First-principles data

At the HSE06 on r2SCAN+rVV10 geometries level, the nonpolar Pbcn phase of Hf0.5Zr0.5O2 with 3.12% cation-site Sc and 1.56% anion-site H substitution (fully relaxed Zr16Hf15ScO63H supercell, one special quasi-random structure) (remark: not checked against measurements) shows an energy above the polar orthorhombic phase (Pca2_1) of 28.3 meV per formula unit. At the r2SCAN level, an O atom (bonded to 2 In, 1 Ga and 1 Zn; 3.18 Å from the defect) at an O vacancy holding one H (charge +1; as H on metal; the missing O was bonded to 1 In, 2 Ga and 1 Zn; nearest metals Ga at 1.9 Å, In at 2.4 Å, Zn at 2.5 Å, Ga at 2.6 Å and Ga at 3.5 Å) in amorphous InGaZnO_x (In/Ga/Zn molar ratio 3/2/1) (remark: such values missed their lab check; a learned potential made the glass) shows a nuclear quadrupole coupling constant C_Q of ¹⁷O of 2.54 MHz and an electric-field-gradient (EFG) asymmetry η of 0.59. According to ωB97M-V//r2SCAN+rVV10, the reaction Mg(THF)* + 2 F* → Mg vacancy + MgF2(THF)(g) at a top Mg atom (originally bonded to 5 F) on (110)-oriented MgF2 surface (surface unit cell of 1.58 nm²) (remark: not checked against measurements) has an energy cost of releasing the etch product from the surface into the gas phase of 6.09 eV. According to DD-PBE0 on HSE06 geometries, Sr_Ga in alpha-GaN (charge +1, spin 1, about Cs symmetry, nucleus: Ga with 4 N at 1.93 to 1.95 Å, 3.33 Å from the atom with the most spin, mean of 2 alike) (remark: the isotropic part lacks core polarization) has a ⁶⁹Ga isotropic hyperfine coupling of -4.99 MHz and a Ga-69 dipolar hyperfine constant A_dip (A∥ = A_iso + 2A_dip) of 0.28 MHz. At the PBEsol on HSE06 geometries level, Tc_Si in alpha-quartz SiO2 (charge -1, spin 2, about C2 symmetry, nucleus: O with 1 Si at 1.58 Å and 1 Tc at 1.96 Å, 1.96 Å from the atom with the most spin, mean of 2 alike) shows a ¹⁷O A_iso of -6.22 MHz, an A_dip(¹⁷O) (A∥ = A_iso + 2A_dip) of -2.35 MHz, a quadrupolar coupling constant χ of oxygen-17 of -3.39 MHz and an atomic spin population (Voronoi partitioning) of 0.185 electrons. According to rev-vdW-DF2 on r2SCAN+rVV10 geometries, the reaction Al-O + HCl → Al-Cl + H-O of one molecule with one Al-O bond in non-crystalline Zr2Al2O7 (attack on Al with 4 O ligands, at one bond of length 1.74 Å selected for a low TS, leaving O attached to 2 Al and 1 Zr at 115° and 129° relative to the bond) (remark: the same calculation in r2SCAN+rVV10 missed its lab check on reaction energies; a learned potential made the glass; other bonds change too; the search is unsure in glasses with a metal; the molecule splits at another bond first; the attacked bond doesn't fully break) has a reaction energy ΔE referenced to the isolated molecule and the bare glass, negative if favorable of 0.18 eV. According to ωB97M-V//ωB97X-D3(BJ), the gas-phase dissociative ionization e⁻ + NbF4(OiPr) → NbF3(OiPr)⁺ + F + 2 e⁻ (remark: not checked against measurements) has a 0 K thermochemical limit for the reaction of 12.25 eV. According to r2SCAN on r2SCAN+rVV10 geometries, a surface Al atom (bonded to 3 N, and to F of the adsorbate; 0.1 Å above the adsorbate-free surface's top heavy atom) beside reacted hexafluoroacetylacetone (enol) (split into C5H2F5O2 (on Al and N) and F (on Al)) on clean (10-10)-oriented AlN surface (surface coverage 1.08 nm⁻²) (remark: other products may be lower) has a ground-state Bader charge of Al of 2.43 e and a final-state Bader charge of Al, including the core-hole charge of 2.78 e. According to RPBE//rev-vdW-DF2, the reaction Ni(CH2CHCH2)(Cp)* → Ni(Cp)* + CH2CHCH2* on Ni/Si-terminated NiSi(111) precovered with 1.9 (Cp) per nm² (1.54 nm² surface supercell) (remark: the clean surface was searched harder than the layer; DFT didn't follow the whole path; the clean surface's cell may differ in width; it binds differently on the clean surface) has a transition-state destabilization relative to the clean surface, both energies referenced to the gas (positive = less stable) of 0.07 eV. At the HSE06 level, Ni on W's site beside a vacancy of S in free-standing monolayer 2H-WS2 shows a stable defect charge q (EF = midgap) of 0.00 e, a highest stable charge state of 1 e and a lowest accessible stable charge state q of -1 e. According to HSE06 on r2SCAN geometries, an O atom (bonded to 2 Ga and 1 Zn; 3.69 Å from the defect) at an O vacancy holding one H (charge -1; as H on metal; the missing O was bonded to 4 Zn; nearest metals Zn at 1.8 Å, Zn at 1.8 Å, Zn at 2.0 Å, Zn at 2.2 Å and Ga at 3.1 Å) in Ga-Zn-O in the amorphous phase (Ga:Zn at. ratio 1:2) (remark: such values missed their lab check; a learned potential made the glass; it may ionize in a larger cell; metals trap two of the electrons, and in HSE06 such forms are almost never as stable as charge +1) has a nuclear quadrupole coupling constant C_Q of ¹⁷O of 5.30 MHz. At the G0W0@ωB97X-D3(BJ)//ωB97X-D3(BJ) level, gaseous PI2 (name: phosphorus diiodide) (remark: not checked against measurements) shows a negative of the energy of occupied level 7 relative to vacuum, counted from the highest, degenerate levels grouped of 11.9 eV, a negative of the energy of occupied level 8 relative to vacuum, counted from the highest, degenerate levels grouped of 12.7 eV, a negative of the energy of occupied level 9 relative to vacuum, counted from the highest, degenerate levels grouped of 17.4 eV, a negative of the energy of occupied level 10 relative to vacuum, counted from the highest, degenerate levels grouped of 18.2 eV, a negative of the energy of occupied level 11 relative to vacuum, counted from the highest, degenerate levels grouped of 21.5 eV and a negative of the energy of occupied level 12 relative to vacuum, counted from the highest, degenerate levels grouped of 22.9 eV. At the HSE06 level, polar orthorhombic (Pca21) ZrO2 with Sc on 6.25% of the cation sites and Cl on 3.12% of the anion sites (stress-free, one quasi-random Zr30Sc2O62Cl2 cell, single domain, axis 1 the long one and 3 along the polarization as counted from fluorite) (remark: not checked against measurements) shows a piezoelectric tensor component e33 of -1.88 C/m2, a piezoelectric tensor component e31 of -2.46 C/m2, a piezoelectric tensor component e32 of -2.04 C/m2, a piezoelectric tensor component e15 of -0.44 C/m2 and a piezoelectric tensor component e24 of 0.56 C/m2. According to HSE06, interstitial C near the interface of nitrided SiO2 on 4H-SiC(11-20) (0.9 Å into the 4H-SiC from interface 2, bonded to 1 O at charge +2, bonded to 1 N + 3 Si at charge -2, Fermi level at the VBM of 4H-SiC, against graphite) (remark: one site in one model; not checked against measurements) has a formation energy, charge state +1 of 4.04 eV, a formation energy, charge state 0 of 5.06 eV and a formation energy, charge state -1 of 7.90 eV. According to transition-state theory on r2SCAN+rVV10, the reaction Si-H* + PO(OMe)3 → Si-PO(OMe)2* + MeOH (ligand exchange on a hydrogen-ended surface) on 2×1-reconstructed Si(100) surface with each dimer atom capped by a single hydrogen atom (1.18 nm² surface cell) (remark: not checked against measurements) has a log_10 k(100 °C) for barrier crossing by the adsorbed reactant (k in s⁻¹) of -24.7, a log_10 k(200 °C) for barrier crossing by the adsorbed reactant (k in s⁻¹) of -16.8, a log_10 k(300 °C) for barrier crossing by the adsorbed reactant (k in s⁻¹) of -11.6 and a log_10 k(400 °C) for barrier crossing by the adsorbed reactant (k in s⁻¹) of -8.0. According to DD-PBE0 on r2SCAN+rVV10 geometries, anatase-type TiO2 containing 1 interstitial H and 1 Ti-site Er for every 16 formula units (lowest in energy of the configurations tested, no applied stress, space group Pm) (remark: not checked against measurements; 4f levels left out) has a computed E_gap of 3.62 eV. According to HSE06, C_Si in beta-Si3N4 in P6_3/m (spin-polarized, total moment 0 μB at charge state 0 and 1 μB at charge state -1) (remark: one charge is never the lowest (negative U)) has a (0/−1) defect level above the top of the valence band of 4.30 eV and a (0/−1) defect level below the bottom of the conduction band of 1.47 eV. At the PBEsol level, an isolated Cu atom on a WSe2 monolayer under 3% in-plane biaxial tensile strain (remark: the same calculation in r2SCAN+rVV10 missed its lab check on metal adatoms) shows an energy of adsorption from the free atom (negative for stable adsorption) of -1.473 eV. According to r2SCAN, a Ga atom (neighbours O at 1.82, 1.86 and 1.93 Å; H at 1.55 Å; nearest metal Ga at 3.20 Å; 1.55 Å from the defect) at an O vacancy with one H 3.9 Å away (charge -1; as H on metal; the missing O was bonded to 2 Ga and 1 Zn; the metals nearest to the vacant site are Zn at 1.2 Å, Ga at 1.8 Å, Ga at 2.2 Å, Zn at 3.1 Å and Zn at 3.6 Å) in amorphous In-Ga-Zn oxide (In:Ga:Zn = 1:3:2) (remark: not checked against measurements; a learned potential made the glass; metals trap two of the electrons, and in HSE06 such forms are almost never as stable as charge +1; includes a lasting rearrangement of the glass; without the cell's charged background, about 0.2 eV higher per unit of positive charge; with the core hole its sign may differ) has an initial-state gallium 1s core-electron binding energy minus its mean value in the film without defects of -0.26 eV and a ΔEB(Ga 1s, initial state) with respect to the same site in the defect-free cell of 0.04 eV. At the HSE06 level, Hf-site Zn near the a-HfO2/a-InGaZnO4 interface (within a-HfO2, 5.5 Å beyond interface 2, first shell of 7 O) (remark: one site in one model; involves a charge at which the stack's own anions bond to each other; this method missed its lab check; includes rebonding) shows a ΔQ (0/-2) of 18.1 amu^½ Å. At the PBEsol on r2SCAN geometries level, an additional titanium atom in the amorphous HfAl2O5 matrix (q = 0, mean over supercells) (remark: not checked against measurements; a learned potential made the glass; a lower path may be missing; charge or spin leaves the guest in some cells) shows a barrier to diffuse 10 Å from its lowest-energy site of 2.97 eV. According to RPBE//r2SCAN+rVV10, the etch step (*Si)GeH3 + H(g) → *Si• + GeH4(g) (H• breaking the last Ge-Si back bond, from the Ge side; once the site has reacted with 2 H2) on Si0.5Ge0.5(100)(2×1) with two H per dimer (one on each atom) (r(Ge–H) 1.53, 1.53 and 1.54 Å, r(Ge–Si) 2.40 Å in the initial state, scission of the 2.40 Å bond, 1.22 nm² cell) (remark: not checked against measurements; one random arrangement of the alloy) has an energy change on adsorption of the intact reactant (negative if bound) of 0.07 eV. At the RPBE on r2SCAN geometries level, Zn on N's site in NbN in P-6m2 (rich limits set by the pure elements or spontaneous vacancies, ignoring other compounds) (remark: not checked against measurements) shows a Zn impurity formation energy in the Nb-rich limit, referenced to bulk Zn of 5.93 eV and a Zn impurity formation energy in the N-rich limit, referenced to bulk Zn of 7.84 eV. At the rev-vdW-DF2 level, one Ir atom filling a monovacancy 3.7 Å beneath the Rh(100) surface (remark: this method missed its lab check on pure metals) shows a substitution energy E_sub (Ir on the Rh site, elemental solid reference states) of -0.07 eV.